First-principles data

1. monoclinic HfO2 (#14), Pb substitutional on Hf, overall spin moment 0 μB when the defect charge is 0, 1 μB when it is -1: r2SCAN meta-GGA (remark: one charge is never the lowest (negative U); the host also self-traps holes; such energies were too low in their lab check) vertical transition energy for radiative hole capture, initial charge state -1 1.52 eV, E_opt (vertical), hole photoionization to the valence band from charge 0 3.64 eV